At the rSCAN level, trigonal GaAlAsSb (P3m1) (-1% biaxial strain in the (0001) plane) shows an E_strained − E_unstrained of 2.490 meV per atom and a ⟨σ_∥⟩ (tension positive) of -1.452 GPa. According to PBEsol, InAlAsSb (Pmm2) (+3.6% uniaxial strain along [001]) has an E_strained − E_unstrained of 5.813 meV per atom and a longitudinal stress in uniaxial tension (+) or compression (−) of 1.863 GPa. According to LDA, RuNiSi2 (P21) (+0.8% biaxial strain in the (100) plane) has an E_strained − E_unstrained of 1.702 meV per atom and a ⟨σ_∥⟩ (tension positive) of 3.034 GPa. At the EAM (force field) level, rhombohedral Ni₂Cu₃ (R3̄m) (+3% uniaxial strain along [0001]) shows an E_strained − E_unstrained of 7.889 meV per atom and a longitudinal stress in uniaxial tension (+) or compression (−) of 7.404 GPa. According to PET-OMAD-S (machine-learned potential), In2Al2N3P (Pmm2) (-1.5% uniaxial strain along [100]) has an E_strained − E_unstrained of 1.626 meV per atom and a longitudinal stress in uniaxial tension (+) or compression (−) of -2.474 GPa. According to SevenNet-l3i5 (machine-learned potential), Th3Si2 (P4/mbm) (+1% biaxial strain in the (100) plane) has an E_strained − E_unstrained of 2.065 meV per atom and a ⟨σ_∥⟩ (tension positive) of 1.279 GPa. According to MACE-MPA-0 (machine-learned potential), CuAl2-type Zr₂Ni (+1.6% biaxial strain in the (001) plane, other dimensions held) has an E_strained − E_unstrained of 8.027 meV per atom and a ⟨σ_∥⟩ (tension positive) of 4.169 GPa. At the SevenNet-0 (machine-learned potential) level, monoclinic Co₃Fe (C2/m) (+2.4% biaxial strain in the (001) plane) shows an E_strained − E_unstrained of 5.480 meV per atom and a ⟨σ_∥⟩ (tension positive) of 3.052 GPa. At the PBE0+D4 level, tetragonal Na₂CaNI (P4/mmm) (-3% uniaxial strain along [100]) (remark: doubtful: it includes the strain energy of another functional's geometry) shows an E_strained − E_unstrained of -1.207 meV per atom. According to PET-MAD-S 1.6 (machine-learned potential), α-aluminum sulfide (-1% biaxial strain in the (0001) plane) has an E_strained − E_unstrained of 1.052 meV per atom and a ⟨σ_∥⟩ (tension positive) of -0.808 GPa. According to rev-vdW-DF2, BN (Fmm2) (+0.75% biaxial strain in the (010) plane) has an E_strained − E_unstrained of 3.189 meV per atom and a ⟨σ_∥⟩ (tension positive) of 7.792 GPa. According to PET-OMAD-S (machine-learned potential), trigonal WMoN₂ (P3m1) (+3% biaxial strain in the (10-10) plane, other dimensions held) has an E_strained − E_unstrained of 40.73 meV per atom and a ⟨σ_∥⟩ (tension positive) of 18.25 GPa. According to PBEsol, β-manganese dioxide (+2.25% uniaxial strain along [110], other dimensions held) (remark: doubtful) has an E_strained − E_unstrained of 6.968 meV per atom. At the SevenNet-0 (machine-learned potential) level, Mn5Pt2Pd3 (P2/m) (+3.6% biaxial strain in the (010) plane, other dimensions held) shows an E_strained − E_unstrained of 39.19 meV per atom and a ⟨σ_∥⟩ (tension positive) of 10.91 GPa. At the MACE-MPA-0 (machine-learned potential) level, Ga2AlN3 (Cmc21) (-1.6% biaxial strain in the (001) plane) shows an E_strained − E_unstrained of 7.542 meV per atom and a ⟨σ_∥⟩ (tension positive) of -6.889 GPa. At the MACE-MPA-0 (machine-learned potential) level, MnMoGe2 (P21) (-1% biaxial strain in the (001) plane) shows an E_strained − E_unstrained of 2.291 meV per atom and a ⟨σ_∥⟩ (tension positive) of -2.503 GPa. According to PET-OMat-S (machine-learned potential), 21R-SiC (R3m) (+3.6% biaxial strain in the (0001) plane, other dimensions held) has an E_strained − E_unstrained of 44.41 meV per atom and a ⟨σ_∥⟩ (tension positive) of 17.32 GPa. At the PBEsol level, rhombohedral Rh₅PtB₆ (R32) (-1% biaxial strain in the (0001) plane) shows an E_strained − E_unstrained of 1.928 meV per atom and a ⟨σ_∥⟩ (tension positive) of -2.809 GPa. At the PBEsol level, monoclinic Ni₄Si₃Ge (Pm) (-2.4% biaxial strain in the (010) plane) (remark: doubtful) shows an E_strained − E_unstrained of 6.650 meV per atom. At the PET-OMat-S (machine-learned potential) level, cubic Mg₂Pb (magnesium plumbide) (Fm3̄m) (+2% uniaxial strain along [110]) shows an E_strained − E_unstrained of 1.802 meV per atom and a longitudinal stress in uniaxial tension (+) or compression (−) of 1.070 GPa. According to rigid-ion Morse (force field), Li4TiO4 (Cmcm) (-0.5% uniaxial strain along [001]) has an E_strained − E_unstrained of 0.104 meV per atom and a longitudinal stress in uniaxial tension (+) or compression (−) of -0.654 GPa. According to SevenNet-l3i5 (machine-learned potential), monoclinic MnPt₂CoB₂ (Cm) (+2.4% biaxial strain in the (001) plane) has an E_strained − E_unstrained of 11.98 meV per atom and a ⟨σ_∥⟩ (tension positive) of 6.846 GPa. At the PET-MAD-S 1.6 (machine-learned potential) level, tetragonal In₂Al₅As₇ (I4̄m2) (-1.5% biaxial strain in the (110) plane) shows an E_strained − E_unstrained of 3.510 meV per atom and a ⟨σ_∥⟩ (tension positive) of -1.517 GPa. According to SevenNet-l3i5 (machine-learned potential), rhombohedral Li₂MnTa₃O₈ (R3m) (+1% uniaxial strain along [0001]) has an E_strained − E_unstrained of 0.326 meV per atom and a longitudinal stress in uniaxial tension (+) or compression (−) of 0.884 GPa. According to SevenNet-l3i5 (machine-learned potential), cubic Sr₂TiSnO₆ (Fm3̄m) (+2% biaxial strain in the (001) plane) has an E_strained − E_unstrained of 9.422 meV per atom and a ⟨σ_∥⟩ (tension positive) of 5.582 GPa. At the MS2 level, a freestanding sheet of MoSe₂ (molybdenum diselenide) (+3% biaxial strain in its plane) shows an E_strained − E_unstrained of 23.47 meV per atom and a mean normal membrane stress (tension positive) of 3.839 N/m. According to GFN1-xTB (tight binding), 4H-silver (+2.4% biaxial strain in the (0001) plane, other dimensions held) has an E_strained − E_unstrained of 14.89 meV per atom and a ⟨σ_∥⟩ (tension positive) of 4.896 GPa. At the PET-OMat-S (machine-learned potential) level, layered perovskite distrontium ruthenate (+1% uniaxial strain along [100]) shows an E_strained − E_unstrained of 0.626 meV per atom and a longitudinal stress in uniaxial tension (+) or compression (−) of 1.531 GPa. According to PBE, monoclinic LaScSi₂O₇ (C2) (+0.8% biaxial strain in the (010) plane) has an E_strained − E_unstrained of 1.075 meV per atom and a ⟨σ_∥⟩ (tension positive) of 1.832 GPa. At the GFN1-xTB (tight binding) level, hexagonal-diamond germanium (+0.75% biaxial strain in the (0001) plane) shows an E_strained − E_unstrained of 1.222 meV per atom and a ⟨σ_∥⟩ (tension positive) of 1.052 GPa. According to PBE, trigonal Cs₄Cu₆Te₅ (P31m) (+1.6% biaxial strain in the (11-20) plane) has an E_strained − E_unstrained of -0.115 meV per atom and a ⟨σ_∥⟩ (tension positive) of -0.056 GPa. At the LDA level, BaPbZr2O6 (P4/mmm) (+1% biaxial strain in the (001) plane) shows an E_strained − E_unstrained of 3.392 meV per atom and a ⟨σ_∥⟩ (tension positive) of 3.685 GPa.